First-principles data

With SevenNet-l3i5 (machine-learned potential), we obtain for the point defect Si_Ge (site 2 of 3) in Ti₃Ta₃Ge₄ (C2) (1-in-12 replacement) a substitution energy of -0.43 eV.

Calculations on the point defect Na_Li in layered LiRhO₂ (1-in-13 replacement) with r2SCAN+rVV10 yield a substitution energy of 0.53 eV.

Calculations on the point defect Ga_Zn (6-fold site) in Cu₂ZnO₄ (R3m) (1-in-4 replacement) with LDA (remark: doubtful: it includes the strain energy of another functional's geometry) yield a substitution energy of -2.08 eV.

Calculations on the point defect B_Ga (site 2 of 2) in hexagonal Ga₂S₃ (1-in-12 replacement) with WC (remark: doubtful: it includes the strain energy of another functional's geometry) yield a substitution energy of 0.81 eV.

Calculations on the point defect Sn_Se in chalcopyrite CuAlSe₂ (1-in-16 replacement) with r²SCAN yield a substitution energy of 3.32 eV.

Calculations on Sc substituting for Ca in Ca2YPt9 (C2/m) (1 in 6) with HSE06 yield a substitution energy of -0.31 eV.

Calculations on the point defect As_Se (next to 3 Ta) in HfTaS₂Se₂ (Cm) (1-in-12 replacement) with optPBE-vdW (remark: doubtful: it includes the strain energy of another functional's geometry) yield a substitution energy of 1.09 eV.

Calculations on Gd substituting for Y in fergusonite YNbO4 (C2/c) (1 in 4) with r²SCAN yield a substitution energy of 0.36 eV.

Calculations on the point defect Ni_Pt in Nb₂Mn₃Pt (P6₃/mmc) (1-in-6 replacement) with HSE06 yield a substitution energy of 1.09 eV.

With r2SCAN+SOC, we obtain for the point defect C_S (3-fold site) in chalcostibite CuSbS₂ (Pnma) (1-in-16 replacement) a substitution energy of 4.24 eV.

With rVV10, we obtain for the point defect Br_Se in W₃Se₂Te₄ (P6̄m2) (1-in-8 replacement) a substitution energy of 1.05 eV.

Calculations on the point defect P_N (next to 4 Sc and 2 Y) in Y₂Sc₅AlN₈ (C2/m) (1-in-16 replacement) with r²SCAN yield a substitution energy of 3.39 eV.

Calculations on the point defect Cr_Ga in α-AgGaO₂ (1-in-7 replacement) with HSE06 (remark: doubtful: it includes the strain energy of another functional's geometry) yield a substitution energy of -1.11 eV.

With HSE06+D3(BJ), we obtain for the point defect In_Sn (site 2 of 3) in VSn₃S₆Se₂ (P2/m) (1-in-6 replacement) (remark: doubtful: it includes the strain energy of another functional's geometry) a substitution energy of 0.47 eV.

Calculations on the point defect Br_S (site 3 of 6) in Hg₂Zn₂S₃Te (Pm) (1-in-12 replacement) with BEEF-vdW yield a substitution energy of 0.02 eV.

Calculations on V substituting for Cr in Cr2Rh (Fd-3m) (1 in 16) with HSE06 yield a substitution energy of -1.69 eV.

With HSE06+D3(BJ), we obtain for the point defect P_Se (site 4 of 4) in InGa₂TeSe₂ (P1) (1-in-12 replacement) a substitution energy of 1.48 eV.

Calculations on Y substituting for Ta (7-fold site) in Ta3B4 (Immm) (1 in 15) with r²SCAN yield a substitution energy of 1.80 eV.

Calculations on the point defect Al_Ge in Nb₄GeC₂Sb (P6̄m2) (1-in-4 replacement) with HSE06 yield a substitution energy of 0.39 eV.

Calculations on the point defect Y_Pd in cubic PdSe₂ (1-in-8 replacement) with PBEsol yield a substitution energy of -2.18 eV.

Calculations on the point defect Zn_Mn (10-fold site) in MnRhBi₃ (C2/m) (1-in-6 replacement) with PBEsol yield a substitution energy of -0.96 eV.

Calculations on the point defect Zn_Pt (site 4 of 5) in Pt₅Cu₃ (P1) (1-in-15 replacement) with r²SCAN yield a substitution energy of -0.92 eV.

Calculations on the point defect Li_Ag in CaAg₂In₅ (Immm) (1-in-6 replacement) with HSE06 yield a substitution energy of -0.27 eV.

With LDA, we obtain for the point defect Sn_Al in SrTiPt₂Al (I4̄m2) (1-in-5 replacement) (remark: doubtful: it includes the strain energy of another functional's geometry) a substitution energy of 0.45 eV.

With MACE-MPA-0 (machine-learned potential), we obtain for the point defect Si_Te in Cu₂CdGeTe₄ (I4̄2m) (1-in-16 replacement) a substitution energy of 1.51 eV.

With MACE-MPA-0 (machine-learned potential), we obtain for the point defect Sn_Al in MnIr₃Al₂ (P4/mmm) (1-in-8 replacement) a substitution energy of 2.47 eV.

With r²SCAN, we obtain for Na substituting for Cu in Cu2CdSnTe4 (I-42m) (1 in 8) a substitution energy of -1.08 eV.

With r²SCAN, we obtain for the point defect Sr_K in KNaC₂ (Pnma) (1-in-8 replacement) a substitution energy of 0.62 eV.

With r2SCAN+rVV10, we obtain for Sb substituting for Cr in Nb6MoCr (I4/mmm) (1 in 4) a substitution energy of -0.81 eV.

Calculations on the point defect Pb_Sc in Lu₂ScAlO₆ (R3) (1-in-4 replacement) with r²SCAN yield a substitution energy of 8.07 eV.

Calculations on Pb substituting for In (site 1 of 2) in Au12CuIn3 (P4/mmm) (1 in 6) with OFR2 (remark: doubtful: it includes the strain energy of another functional's geometry) yield a substitution energy of 0.90 eV.

Calculations on the point defect Mn_V in NbVP (P31m) (1-in-9 replacement) with PET-OMat-S (machine-learned potential) yield a substitution energy of 0.15 eV.